Simulation summary

When Cu₃OPSe₃ in Cm, #8 is calculated with r2SCAN meta-GGA, the electron-phonon coupling λ with 0.1 holes per atom in r2SCAN is 0.37, the logarithmic mean energy of the phonons that couple with 0.1 holes per atom in r2SCAN is 10.3 meV, the superconducting temperature by anisotropic theory with 0.1 holes per atom in r2SCAN is 0.3 K and the superconducting temperature with 0.1 holes per atom in r2SCAN is 0.3 K.
We ran r2SCAN meta-GGA on Te2Se in P63mc and found that its electron-phonon coupling λ with 0.1 holes per atom in r2SCAN is 0.62, its logarithmic mean energy of the phonons that couple with 0.1 holes per atom in r2SCAN is 6.6 meV, its superconducting temperature by anisotropic theory with 0.1 holes per atom in r2SCAN is 1.8 K and its superconducting temperature with 0.1 holes per atom in r2SCAN is 1.7 K.
We ran r2SCAN meta-GGA on wurtz-stannite Cu₂MgSe₄Si and found that its electron-phonon coupling λ with 0.1 holes per atom in r2SCAN is 0.35, its logarithmic mean energy of the phonons that couple with 0.1 holes per atom in r2SCAN is 9.7 meV, its superconducting temperature by anisotropic theory with 0.1 holes per atom in r2SCAN is 0.2 K and its superconducting temperature with 0.1 holes per atom in r2SCAN is 0.2 K.
We ran r2SCAN meta-GGA on AsIn₃P₂ in Cc, #9 and found that its electron-phonon coupling λ with 0.1 holes per atom in r2SCAN is 0.27, its logarithmic mean energy of the phonons that couple with 0.1 holes per atom in r2SCAN is 13.1 meV, its superconducting temperature by anisotropic theory with 0.1 holes per atom in r2SCAN is 0.0 K and its superconducting temperature with 0.1 holes per atom in r2SCAN is 0.0 K.
We ran r2SCAN meta-GGA on AgGaMgTe₃ in Cm, #8 and found that its electron-phonon coupling λ with 0.1 holes per atom in r2SCAN is 0.21, its logarithmic mean energy of the phonons that couple with 0.1 holes per atom in r2SCAN is 6.8 meV, its superconducting temperature by anisotropic theory with 0.1 holes per atom in r2SCAN is 0.0 K and its superconducting temperature with 0.1 holes per atom in r2SCAN is 0.0 K.
When AgAlCd₂Te₄ in I4̄2m, #121 is calculated with r2SCAN meta-GGA, the electron-phonon coupling λ with 0.1 holes per atom in r2SCAN is 0.53, the logarithmic mean energy of the phonons that couple with 0.1 holes per atom in r2SCAN is 6.9 meV, the superconducting temperature by anisotropic theory with 0.1 holes per atom in r2SCAN is 1.1 K and the superconducting temperature with 0.1 holes per atom in r2SCAN is 1.0 K.
When ordered MgSe₀.₂S₀.₈ in I4/mmm, #139 is calculated with r2SCAN meta-GGA, the electron-phonon coupling λ with 0.1 holes per atom in r2SCAN is 0.37, the logarithmic mean energy of the phonons that couple with 0.1 holes per atom in r2SCAN is 15.7 meV, the superconducting temperature by anisotropic theory with 0.1 holes per atom in r2SCAN is 0.4 K and the superconducting temperature with 0.1 holes per atom in r2SCAN is 0.4 K.
When AsCdGePSn in P1, #1 is calculated with r2SCAN meta-GGA, the electron-phonon coupling λ with 0.1 holes per atom in r2SCAN is 0.31, the logarithmic mean energy of the phonons that couple with 0.1 holes per atom in r2SCAN is 11.2 meV, the superconducting temperature by anisotropic theory with 0.1 holes per atom in r2SCAN is 0.0 K and the superconducting temperature with 0.1 holes per atom in r2SCAN is 0.0 K.